Calculated properties

* MgCd2Sn (space group P4/mmm), on the lattice of MgAg2Sn: DFT-r2SCAN electronic density of states near the Fermi level (within about 0.2 eV) 0.301 states/eV per atom, Fermi-surface average of v_F 13.16 10⁵ m/s
* TiTa2Ru (space group Immm, orthorhombic): HSE12s electronic density of states near the Fermi level (within about 0.2 eV) 0.414 states/eV per atom, Fermi-surface average of v_F 6.306 10⁵ m/s
* Tm2In (space group P6_3/mmc, hexagonal), at 4 GPa: DFT-HSE06 (remark: doubtful: the cells may be in different spin or electronic states, so their differences needn't come from the stated change) electronic density of states near the Fermi level (within about 0.2 eV) 0.363 states/eV per atom, near-E_F spin polarization -53.29 %, largest atomic spin magnetic moment 1.988 μ_B
* TiNbSnC (space group P-6m2, hexagonal): MS2 electronic density of states near the Fermi level (within about 0.2 eV) 0.568 states/eV per atom
* Ti5Pt3 (space group P-4m2, tetragonal): r2SCAN-L electronic density of states near the Fermi level (within about 0.2 eV) 0.764 states/eV per atom
* BaAgIn6 (space group P4/mmm, tetragonal): DFT-PBEsol (remark: doubtful) electronic density of states near the Fermi level (within about 0.2 eV) 0.285 states/eV per atom
* NbMo3 (space group Immm): DFT-HSE06 electronic density of states near the Fermi level (within about 0.2 eV) 0.363 states/eV per atom, Fermi-surface average of v_F 8.727 10⁵ m/s, G_VRH 114.6 GPa, isotropic Young's modulus in the Voigt–Reuss–Hill (VRH) scheme 300.0 GPa, ν_H 0.308, aggregate compressional wave velocity V_P 6.458 km/s
* NaIr2 (space group Fd-3m, cubic): vdW-DF3-opt1 electronic density of states near the Fermi level (within about 0.2 eV) 1.764 states/eV per atom
* Sr2Rh (space group Fm-3m, cubic): r2SCAN+SOC electronic density of states near the Fermi level (within about 0.2 eV) 0.948 states/eV per atom
* YZrIn2 (space group Fm-3m, cubic): WC electronic density of states near the Fermi level (within about 0.2 eV) 1.226 states/eV per atom, Fermi-surface average of v_F 2.839 10⁵ m/s
* Mg2Ga (space group P-62m, hexagonal): optB88-vdW electronic density of states near the Fermi level (within about 0.2 eV) 0.310 states/eV per atom
* ordered ScTe0.5Se0.5 (space group P-6m2, hexagonal), ε_[0001] = +1.5%, uniaxial: DFT-PBEsol electronic density of states near the Fermi level (within about 0.2 eV) 0.753 states/eV per atom, Fermi-surface average of v_F 3.008 10⁵ m/s, isotropically averaged Drude plasma energy 3.063 eV, intraband plasma energy for polarisation parallel to the basal plane 2.943 eV, bare c-axis plasma frequency ω_p,c 3.290 eV, direction-averaged ρλ 19.02 10⁻¹⁶ Ω m²
* Hf2MoSiC4 (space group P3m1, trigonal), ε_[1-100] = +1.5%, uniaxial: DFT-PBEsol electronic density of states near the Fermi level (within about 0.2 eV) 0.281 states/eV per atom, applied uniaxial stress (σ > 0 for tension) 2.872 GPa
* CuZn3Te4 (space group P-43m, cubic), biaxial ε_∥ = +2%, (110) plane: r2SCAN+SOC (remark: doubtful: the k-mesh, or the interpolation on it, may be too coarse) electronic density of states near the Fermi level (within about 0.2 eV) 0.462 states/eV per atom
* ScTi4Cu (space group P4/mmm): MS0 electronic density of states near the Fermi level (within about 0.2 eV) 0.807 states/eV per atom
* Cd4Co (space group I4/m): DFT-HSE06 electronic density of states near the Fermi level (within about 0.2 eV) 0.251 states/eV per atom